DFT results

- CCHCH(C)O adsorbed on the Ru(0001) surface: r2SCAN+rVV10//rev-vdW-DF2 (remark: the same calculation in rev-vdW-DF2 missed its lab check) formation energy E_f with respect to gaseous CH4, H2O and H2 4.91 eV
- fluorine-covered α-cristobalite SiO2(101) at 4.9 F atoms/nm², etch step (*O)SiF3 + CHF3(g) → *OCHF2 + SiF4(g) (CHF3 breaking the last Si-O back bond; once the site has reacted with 2 HF), 1.63 nm² cell: transition-state theory on r2SCAN+rVV10 (remark: this method missed its lab check on barriers) log base 10 of the number of barrier crossings per second per open site from the gas at 25 °C and 1 Torr -36.6, log base 10 of the number of barrier crossings per second per open site from the gas at 250 °C and 1 Torr -20.6, log base 10 of the number of barrier crossings per second per open site from the gas at 600 °C and 1 Torr -11.8, base-10 logarithm of the first-order rate constant in s⁻¹ for reaction of the adsorbed reactant at 25 °C -29.1, base-10 logarithm of the first-order rate constant in s⁻¹ for reaction of the adsorbed reactant at 250 °C -11.9
- cubic IrAl (No. 221), Hf_Al at the (110) APB, with a shift of 1/2[1-11], after sliding sideways from the ideal structure: RPBE on r2SCAN geometries (remark: not checked against measurements) segregation energy at the site closest to the fault plane (negative = bound) -0.543 eV
- single Cu adatom at an Zn-substituted B-type step of Cu(111), with every second edge atom replaced by Zn: transition-state theory on RPBE with r2SCAN+rVV10's prefactor (remark: the same calculation in r2SCAN+rVV10 missed its lab check on barriers; the added element's arrangement is assumed) edge-diffusion jump rate per path along the base of the step at 25 °C 9.8e+06 s⁻¹, edge-diffusion jump rate per path along the base of the step at 100 °C 1.2e+08 s⁻¹, edge-diffusion jump rate per path along the base of the step at 250 °C 2e+09 s⁻¹, edge-diffusion jump rate per path along the base of the step at 400 °C 9.9e+09 s⁻¹